Calculated properties

| formula | space group | system | functional | remark | result |
|---|---|---|---|---|---|
| H/Si0.5Ge0.5(100)-(2×1) with two H per dimer (one on each atom) | - | band of the bend of GeH bonded to Ge and two Si (2 modes per cell) at the reacting site before the step Si-H* + Hf(NMe2)4 → Si-Hf(NMe2)3* + HNMe2, 1.2 nm² supercell | rev-vdW-DF2 | not checked against measurements; one random arrangement of the alloy | infrared band strength per cell for out-of-plane polarisation 0.5 km/mol |
| reaction of the HF2⁻ anion with Si(CH3)(OH)2–NHSiH3 (model compound for SiCN) that cleaves the Si–N linkage in water | - | microsolvated by 3 extra waters, 1 mol/L etchant, associative route | PBE0-D3(BJ)/SMD//B3LYP-D4 | this method missed its lab check; the change with temperature is unreliable; ωB97M-V's Si-N barriers are far below those from measured etch rates | log10 k (Eyring, per bond, k in s⁻¹, 80 °C, 1 M etchant) 1.1 |
| 4H-SiC (P63mc) doped with germanium to 3.0×10²¹ cm⁻³ (6.25% of the silicon sites) | - | neutral impurity under periodic boundary conditions, hexagonal-layer site surrounded by 4 C, site-symmetry group 3m, cell held at the undoped r2SCAN lattice, without spin-orbit coupling | TASK on r2SCAN geometries | not checked against measurements; another form is close in energy, and other methods may prefer it | host-band free-carrier count per dopant 0.00 |
| rutile TiO2 | P42/mnm | interstitial Ni | r2SCAN with HSE06 band edges | a lower state may be missing; less sure for a partly filled d or f shell; the host's gap is unsure | (4+/3+) charge transition level above the VBM 1.02 eV; (4+/3+) charge transition level below the CBM 2.35 eV; (3+/2+) charge transition level above the VBM 1.61 eV; (3+/2+) charge transition level below the CBM 1.77 eV; (2+/0) charge transition level above the VBM 3.05 eV; (2+/0) charge transition level below the CBM 0.33 eV |
| the reaction Al(CH3O)Cl2* → Al(CH3O)Cl* + Cl* on Al-terminated Al3Ta(110) | - | - | optB88-vdW//rev-vdW-DF2 | this method puts whole depositions too far uphill | reaction energy for separately adsorbed reactants and products 0.60 eV |
| Ru(PF3)5* dissociation into Ru(PF3)4* and PF3* on N-precovered Ru(0001) (3.8 N/nm²) | - | 1.59 nm² surface supercell | optB88-vdW//rev-vdW-DF2 | this method puts whole depositions too far uphill; an adsorbed state may be short-lived | reaction energy for separately adsorbed reactants and products -1.90 eV |
| (0001) face of beta-Si3N4 carrying 6.0 NH2 and 6.0 NH groups per square nanometer | - | etch step (*N)2TiF2 + H2O(g) → (*N)TiF2(OH) + *NH (H2O breaking the Ti-N back bond; once the site has reacted with 1 HF; Ti in place of the reacting Si atom; the site also has a dative bond to *NH2), 1.50 nm² supercell | r2SCAN+rVV10 | not checked against measurements; other bonds change too | reaction energy at the most favourable site found (product relative to separated reactants) -1.22 eV |
| reaction of Al(CH3CH(CH2)CH3)3F* with RhF5* to give Al(CH3CH(CH2)CH3)2F* and Rh(CH3CH(CH2)CH3)F5* on the Al/Rh-terminated (110) surface of RhAl | - | - | optB88-vdW//rev-vdW-DF2 | the same calculation in rev-vdW-DF2 missed its lab check; a lower path, on which other bonds change too, may exist; only an estimate, as no saddle converged; a reactant or product has no intact minimum | barrier height from the separately adsorbed reactants 2.16 eV |
| low-density amorphous InGaZnO4 (4.75 g/cm³) | - | O atom (neighbours Zn at 1.99 Å (which has 3 O), Zn at 2.05 Å (3 O), In at 2.16 Å (5 O), In at 2.17 Å (5 O); 2.8 Å from the defect) at an O vacancy (charge 0; the missing O was bonded to 1 In and 3 Zn; nearest metals Zn at 1.6 Å, In at 1.6 Å, Zn at 2.3 Å, Zn at 3.0 Å and Zn at 3.1 Å) | r2SCAN | not checked against measurements; a learned potential made the glass; includes a lasting rearrangement of the glass; with the core hole its sign may differ | initial-state O 1s core-level binding energy shift relative to the O average in the defect-free film 0.44 eV; initial-state chemical shift of the O 1s XPS binding energy from the same atom's defect-free value 0.46 eV |
| gaseous TaF(NH2) | - | name: amidofluorotantalum | binary-encounter-Bethe (BEB) theory on Hartree-Fock orbitals with an ωB97M-V threshold | not checked against measurements; Hartree-Fock's electronic state may differ from DFT's; a ground state's spin is unsure | total EI cross section (8 eV) 0.0765 Å²; total EI cross section (10 eV) 0.695 Å²; total EI cross section (12 eV) 1.40 Å²; total EI cross section (15 eV) 2.46 Å²; total EI cross section (20 eV) 4.09 Å²; total EI cross section (30 eV) 6.37 Å² |
| unsupported (101) nanosheet comprising 6 cationic layers of t-HfO2 (P42/nmc) | - | bare slab with 2 Sc replacing Hf in the second cation layer and 1 oxygen vacancy per 45 Å² in-plane cell, indices in the 3.6 × 3.6 × 5.2 Å basis | PBEsol on r2SCAN+rVV10 geometries | the same calculation in r2SCAN+rVV10 missed its lab check; the doped film is only metastable; includes the doped film's leaving its phase with the dopants in the middle | segregation energy from the film's middle (negative if favorable) 0.06 eV per Sc |
| gas-phase abstraction Ir(MeCp)(cod) + CH3 → Ir(cyclo[CH2CH2CHCHCH2CHCHCH])(MeCp) + CH4 | - | cod: 1,5-cyclooctadiene | ωB97X-D3(BJ) | - | S(products) − S(reactants) at 298 K and 1 bar 2.6 J/(mol K); ΣZPE(products) − ΣZPE(reactants) 1.4 kJ mol⁻¹ |
| an O vacancy near the interface of monoclinic HfO2(001) on amorphous SiO2 | - | 2.0 Å into the amorphous SiO2 from interface 1, at a site bonded to 2 Si | HSE06 | one site in one model; a metastable level; a nearby site is lower; a lower state of another sort isn't counted; this method missed its lab check | ε(+1/0) − E_VBM (monoclinic HfO2) 4.03 eV; ε(+1/0) below the conduction band minimum of monoclinic HfO2 1.66 eV; E(+1/0) − EV, with EV of amorphous SiO2 4.57 eV; conduction band minimum of amorphous SiO2 minus the (+1/0) charge transition level 2.90 eV |
| bare W(110) | - | reaction Hf(NEtMe)4 → C12H31HfN4* + H* (by C-H scission; Hf(NEtMe)4 = tetrakis(ethylmethylamido)hafnium) at a full inhibitor layer of (dimethylamino)trimethylsilane (bound by SiMe3(NMe2) → SiC5H14N* + ½ H2; 2.0 per nm²), 1.48 nm² cell, gas at 10 Pa | transition-state theory on rev-vdW-DF2//r2SCAN+rVV10 | not checked against measurements; the inhibitors move aside, over an unknown barrier; with estimated vibrations | log kb (base 10, backward reaction, s⁻¹) at 250 °C 2.6; log10 of the reaction probability at 250 °C -17.4 |
| gaseous FeOF⁺ | - | quintet, cation of: fluorooxoiron | ωB97X-D3(BJ) | a ground state's spin is unsure | ZPVE 0.122 eV |
| α-cristobalite SiO2(101) surface with 4.9 single silanol groups per nm² | - | surface O atom (bonded to Si, and to Mg of the adsorbate; accepting an H bond from O; 0.4 Å below the adsorbate-free surface's top heavy atom) beside the adsorbed product of the step O-H* + MgCp2 → O-Mg(C5H5)* + CpH, surface concentration Γ = 0.61 nm⁻² | r2SCAN ΔSCF on r2SCAN+rVV10 geometries | its lab check passed, but had no case like this; the product may have lower forms | O 1s BE (vs. E_vac of the adsorbate-free surface, one-point calibration to experiment) 536.15 eV; EB(O 1s) − EB(substrate O 1s) -1.82 eV; initial-state term of ΔEB(O 1s) relative to the substrate line -1.49 eV; O 1s final-state shift vs. the substrate line -0.33 eV |